Simulation summary

Task: estimate the r2SCAN with HSE06 band edges result for a vanadium-for-B substitution in cubic AsB (remark: less sure for a partly filled d or f shell; this method missed its lab check).
Answer: E(0/1-) - E_VBM 1.08 eV and E_CBM - E(0/1-) 0.75 eV

Task: estimate the r2SCAN ΔSCF on r2SCAN+rVV10 geometries result for a Cl atom (in Cl3Si; bonded to Si; one of 3 alike) of reacted SiHCl3 (split into Cl3HOSi (with OH from the slab, with no bond to the surface) and H (on Si)) on dimerized (100) face of Si0.5Ge0.5, each dimer carrying OH on its silicon atom and H on its germanium atom, with the OH groups zigzagging from side to side along the row (coverage 0.82 per nm²) (remark: not checked against measurements; one random arrangement of the alloy; other products may be lower).
Answer: EB(Cl 2p3/2) − EB(Cl 2p3/2, Cl bonded to Si in SiHCl3 gas) -1.68 eV, initial-state term of ΔEB(Cl 2p3/2) relative to Cl attached to Si in SiHCl3 gas -0.43 eV and final-state contribution to the Cl 2p3/2 core-level shift relative to Cl bonded to Si in gas-phase SiHCl3 -1.25 eV

Q: What does a mean-field microkinetic model on RPBE//rev-vdW-DF2 (worse than guessing on published processes) give for thermal Ru ALD on Ru(10-15) using sequential pulses of Ru(acac)2(CO)2, O2 and H2 (doses: 10 Pa for 2 s then 100 Pa for 10 s then 100 Pa for 10 s, with 5 s purges, acac: acetylacetonate) (remark: this model missed its lab check; every site acts as a step edge in the model; the model has no sink for the precursor's carbon, so any that stays limits growth; no growth of Ru; that may be false, as this functional puts deposition too far uphill)?
A: The net number of Ru atoms deposited per unit area per cycle at 200 °C is 0.022 atoms/nm².

Task: estimate the RPBE//rev-vdW-DF2 result for the reaction Ni(PF3)4* → Ni(PF3)3* + PF3* on Al/Ni-terminated NiAl(110) precovered with 1.8 CH3CH(CH2)CH3 per nm² (1.64 nm² cell) (remark: only an estimate, as no saddle converged; the reactant is unbound in this method, so this means little).
Answer: Ea from the adsorbed reactant 2.43 eV

Q: What does LAK on r2SCAN geometries give for bulk GaSb (F-43m) in which 1.56% of the antimony sites are occupied by carbon (impurity density 2.7×10²⁰ cm⁻³) (periodic array of neutral dopants, at the undoped r2SCAN+rVV10 lattice, no spin-orbit coupling) (remark: not checked against measurements)?
A: The L-valley energy relative to the conduction band minimum in the undoped host is 0.129 eV, the dopant-induced change in the L-valley offset from the conduction band edge is 0.076 eV, the Ec(0.81 ΓX) − E_CBM in the undoped host is 0.464 eV and the change in E_valley − Ec on doping for the conduction valley at k = 0.81 ΓX is 0.117 eV.

Task: estimate the TASK on r2SCAN geometries result for Zn-site-doped ZnO (P63mc, [V]/([V]+[Zn]) = 6.25%, N_V = 2.6×10²¹ cm⁻³) (periodic array of neutral dopants, at the undoped r2SCAN lattice, no spin-orbit coupling) (remark: the same calculation in HSE06 missed its lab check; dopant states pin the Fermi level, so the carrier count is an estimate).
Answer: BM shift (undoped host, RBA, same electron density n) 1.671 eV, rigid-band electron optical effective mass of the undoped host at equal carrier density 0.519 m_0 and unscreened plasmon energy of the undoped host at matched electron density in the rigid-band approximation (RBA) 2.28 eV

Q: What does HSE06 (relaxed in HSE06) + transition-state theory with r2SCAN prefactors give for hydrogen interstitial in a-SnO2 (156-atom sample no. 1) (remark: a learned potential made the glass; the activation energy is too high, to judge by measurements on In-Ga-Zn oxides)?
A: The diffusion activation energy of the defect (charge state +1, 100–400 °C) is 1.29 eV and the lg(D0 / cm² s⁻¹), charge state +1, Arrhenius fit over 100–400 °C is -1.5.

Q: What does optB86b-vdW on r2SCAN geometries give for the Ge interstitial (Ge_i) in niobium carbide (NbC) (#225) (remark: not checked against measurements; it pushes an atom of C off its site)?
A: The E_sol(Ge) vs. bulk Ge is 7.68 eV.

Task: estimate the r²SCAN result for a Cr-for-vanadium substitution (Cr_V) in vanadium aluminum carbide (V2AlC) (#194).
Answer: μ(Cr) 1.69 μB, defect relaxation volume -0.5 Å3 and closest Cr-C contact 2.00 Å

Task: estimate the rev-vdW-DF2 result for substitutional Al on a Si site at the tetragonal MoSi2(110)/bilayer-graphene coincidence interface (one solute atom per 0.71 nm², matched at 4:13 surface cells, rotated by 13.9°, graphene strained by 2.1% and 1.8%) (remark: not checked against measurements; an idealized interface, with no sites tried inside the graphene).
Answer: E_seg at the most stable segregation site, relative to a substitutional site in bulk MoSi2 (negative if bound) -0.27 eV

Task: estimate the ωB97X-D3(BJ) result for an intermediate of the gas-phase ligand exchange Cu(dmap)2 + AlH(CH3)2 → CuH(dmap) + Al(dmap)(CH3)2 (doublet, with both the old and the new bonds; dmap: 1-dimethylamino-2-propoxide).
Answer: interatomic distance R(Cu-O) for the bond cleaved during the reaction 2.03 Å, Mayer bond order (MBO) of the Cu–O bond cleaved during the reaction 0.69, interatomic distance R(Al-H) for the bond cleaved during the reaction 1.71 Å, Mayer bond order (MBO) of the Al–H bond cleaved during the reaction 0.56, Cu-H internuclear distance for the bond formed in going from reactants to products 1.75 Å and Cu–H Mayer BO (bond made in the reaction) 0.42

Q: What does RPBE on r2SCAN geometries give for the recoil ejection of H from the surface of InP(100)-(2×2), ending in P dimers with one H each (kick along the outward normal to the H atom, which has 1 H-P bond to the surface and is outermost, 1.39 nm² cell at 0 K) (remark: not checked against measurements)?
A: The unrelaxed removal energy of neutral H (all atoms fixed) is 3.19 eV.

Q: What does RPBE//rev-vdW-DF2 give for the reaction cyclo[C(CF3)CHC(CF3)OSiHO]* → SiHOC(CF3)(CHC(CF3)(O))* on Ir(111) (remark: not checked against measurements)?
A: The reaction energy for separately adsorbed reactants and products is 0.67 eV.

Task: estimate the r2SCAN+rVV10 with HSE06 band edges result for a Ni-for-Mg substitution (NiMg) in magnesium zinc selenide (MgZnSe2) (#115) (an ordered alloy) (remark: this method missed its lab check).
Answer: highest stable charge state 1 e and lowest stable defect charge state -1 e

Q: What does r²SCAN give for a regular Ge-Ge bond with added N near the interface of GeO2 on Ge(001) (1.1 Å into the Ge from interface 1) (remark: one site in one model; not checked against measurements)?
A: The energy required to remove the N atom to a free neutral atom at fixed defect charge 0 is 3.49 eV.

Q: What does PBEsol on r2SCAN geometries give for vacancy-mediated Ge diffusion in Re (#194) (on Re's site, paired with a vacancy of Re) (remark: the same calculation in r2SCAN missed its lab check on differences between solutes)?
A: The Q with thermal equilibrium vacancies is 4.87 eV and the activation energy for diffusion with a frozen-in vacancy concentration is 1.38 eV.

Task: estimate the r2SCAN+rVV10 result for the reaction C=C + HCl → C(Cl)-CH of one molecule with one C=C bond in hydrogen-containing amorphous carbon (36 at.% H, cell formula C96H54) (at one 1.37 Å bond picked for a low product, with the attacked C bonded to 1 H and 2 C, and the double bond's other C to 3 C at angles of 108° and 127° to the bond, before the molecule comes) (remark: the glass is a bond-switching model).
Answer: atoms-in-molecules (AIM) charge on the C undergoing attack -0.10 e and Bader net atomic charge of the double bond's other C 0.04 e

Task: estimate the GGA-PBEsol result for the band of the Hf-Cl stretch of Cl bonded to Hf (the lower in wavenumber of 2 such; one mode per cell) at the reacting site after the step HfCl4 → HfCl3* + Cl* on bare InAs(110) surface (1.6 nm² cell) (remark: the product may have lower forms).
Answer: d_avg of the bonds involved in the stretching mode 2.325 Å

Task: estimate the r2SCAN+rVV10 result for the band of the umbrella of CH3 bonded to N (2 modes per cell) at the reacting site after the step N-H* + Mo(NtBu)2(NMe2)2 → N-Mo(NtBu)2(NMe2)* + HNMe2 on (0001)-oriented β-Si3N4 with 6.0 NH2 and 6.0 NH surface species per nm² (1.5 nm² cell) (remark: such values missed their lab check in r2SCAN+rVV10; the product may have lower forms).
Answer: lower end of the band's harmonic frequency range 1417 cm⁻¹ and position of the band's highest-lying mode in the harmonic approximation 1441 cm⁻¹

Task: estimate the r²SCAN result for vacancy-mediated Ru diffusion in molybdenum silicide (Mo3Si) (#223) (on Mo's site, paired with a vacancy of Mo, rich limits set by the pure elements or spontaneous vacancies, ignoring other compounds) (remark: this method missed its lab check; an upper bound; diffusion in real samples may be far faster).
Answer: activation energy of diffusion with equilibrium vacancies, Mo-rich 4.82 eV and activation energy of diffusion with equilibrium vacancies, Si-rich 4.38 eV

Q: What does HSE give for a carbon vacancy near the interface of SiO2 with the two polar faces of 4H-SiC in model 3 (1.2 Å into the 4H-SiC from interface 1, the Si face, (0001), of 4H-SiC against SiO2, at a site bonded to 4 Si) (remark: one site in one model; a metastable level; the defect moves or rebonds away from this site; this method missed its lab check)?
A: The Et − Ev (+2/+1), 4H-SiC is 1.51 eV, the EC − E(+2/+1) for 4H-SiC is 1.63 eV, the trap energy ET − EV for the +2/+1 transition, with respect to the a-SiO2 valence band is 4.02 eV, the trap depth below the conduction band of amorphous SiO2, +2/+1 transition is 3.46 eV, the Et − Ev (+1/0), 4H-SiC is 1.20 eV and the EC − E(+1/0) for 4H-SiC is 1.94 eV.

Task: estimate the RPBE//r2SCAN+rVV10 result for the reaction Ni(CO)4 → Ni(CO)3* + CO* (dissociative adsorption) on Al(111) clean surface (1.10 nm² cell) (remark: r2SCAN+rVV10 missed its lab check on barriers; the saddle may be that of another motion).
Answer: E_act, greatest rise from an energy minimum to a first-order saddle point 0.16 eV, transition-state energy relative to the separated reactants 0.96 eV, back-reaction barrier (largest minimum-to-saddle climb) 0.72 eV and overall barrier height, largest energy difference between any state and a later, higher one 0.96 eV

Q: What does rev-vdW-DF2//r2SCAN+rVV10 give for the reaction Pd(CF3COO)2* → Pd vacancy + Pd(CF3COO)2(g) at a top Pd atom (originally bonded to 4 Cl) on α-PdCl2 (110) surface (1.55 nm² cell) (remark: not checked against measurements)?
A: The energy to desorb the etch product is 3.11 eV.

Q: What does LAK with a full core hole on r2SCAN geometries give for an O atom (of a hydroxyl; neighbours Ga at 1.87 Å (which has 4 O), In at 2.16 Å (5 O); H at 0.996 Å; 1.0 Å from the defect) at interstitial H (charge +1; as a hydroxyl; nearest metals Ga at 2.3 Å, Ga at 2.5 Å, In at 2.7 Å, In at 2.8 Å and Ga at 3.3 Å) in amorphous In-Ga oxide (In:Ga = 1:1) (remark: such values missed their lab check; a learned potential made the glass; includes a lasting rearrangement of the glass)?
A: The shift in the O K-edge absorption threshold with respect to the same atom without the defect is 1.70 eV and the shift in the center of gravity of the O K-edge absorption relative to the same atom without the defect is 1.23 eV.